{"compound": "extra Sb atom in amorphous sp²-bonded BN", "system": "ensemble mean over amorphous models, lowest-energy site in each", "method": "HSE06 on r²SCAN geometries", "remark": "not checked against measurements; the glass is a bond-switching model", "transition level above valence band (+3/+2) [eV]": 0.25}
{"compound": "stibnite (Sb2S3)", "system": "Sb-site Bi (Bi_Sb), 4c Wyckoff site, 6 S neighbors at an average of 2.84 Å, chemical potentials referenced to the elemental phases (Δμi = 0)", "method": "r²SCAN+rVV10 with HSE06 band edges", "remark": "a lower state may be missing; not checked against measurements", "formation energy with Fermi level in mid gap [eV]": -0.34, "most stable charge with Fermi level in mid gap [e]": 0.00}
{"compound": "the reaction Al(CH3CH(CH2)CH3)3Cl* → Al(CH3CH(CH2)CH3)2Cl* + CH3CH(CH2)CH3* on Al-terminated Ni2Al3(10-11)", "method": "harmonic transition-state theory on r²SCAN+rVV10//rev-vdW-DF2", "remark": "the same calculation in rev-vdW-DF2 missed its lab check on barriers; an earlier saddle may be higher", "log10 of the forward rate constant in s⁻¹ (200 °C)": 7.3, "log10 of the forward rate constant in s⁻¹ (300 °C)": 8.3, "log10 of the forward rate constant in s⁻¹ (400 °C)": 9.1, "log10 of the backward rate constant in s⁻¹ (300 °C, per site at unit coverages)": -0.3}
{"compound": "t-ZrO2", "system": "Zr-site Co (Co_Zr)", "method": "r²SCAN", "remark": "this charge state isn't settled", "Bader charge of the Co atom (defect charge +7) [e]": 1.74, "Bader charge of the Co atom (defect charge +6) [e]": 1.82, "Bader charge of the Co atom (defect charge +4) [e]": 1.77, "Bader charge of the Co atom (defect charge +3) [e]": 1.71, "Bader charge of the Co atom (defect charge 0) [e]": 1.83, "Bader charge of the Co atom (defect charge -1) [e]": 1.69}
{"compound": "product complex of the gas-phase protolysis RhCp(CO)2 + CH3SH → Rh(CH3S)(CO)2 + CpH", "system": "S = 0", "method": "r²SCAN-D4//ωB97X-D3(BJ)", "remark": "not checked against measurements", "enthalpy at 298 K relative to the separated reactants [kJ/mol]": 6.2}
{"compound": "aqueous equilibrium [Ag(C2H4NO2)(H2O)3] + C2H4NO2⁻ ⇌ [Ag(C2H4NO2)2]⁻ + 3 H2O", "system": "ligand, in any protonation state: glycinate", "method": "PBE0-D3(BJ)/SMD//B3LYP-D4 with no outer waters", "remark": "the same calculation in ωB97M-V/SMD missed its lab check; the method's mean absolute error on like measurements is 10.0 log units", "log10 of the binding constant at 25 °C": 9.6}
{"compound": "zinc blende AlN co-doped with 8.33% Sr and 8.33% Si on the cation sites", "system": "unstressed, disorder represented by a single Al40Sr4Si4N48 quasirandom cell", "method": "r²SCAN+rVV10", "remark": "not checked against measurements", "energy relative to the wurtzite phase [meV per formula unit]": 26.8}
{"compound": "a-InGaZnO (In:Ga:Zn = 1:3:6)", "system": "11 non-hydroxyl O atoms (those within 4 Å of the defect) at interstitial H (charge -1; as a hydroxyl; nearest metals Zn at 2.3 Å, Zn at 2.5 Å, Ga at 2.6 Å, Ga at 2.6 Å and Zn at 2.7 Å)", "method": "r²SCAN", "remark": "not checked against measurements; a learned potential made the glass; it may ionize in a larger cell; metals trap two of the electrons, and in HSE06 such forms are almost never as stable as charge +1; without the cell's charged background, about 0.2 eV higher per unit of positive charge", "mean initial-state O 1s binding-energy shift (relative to the same atoms without the defect) [eV]": -0.11}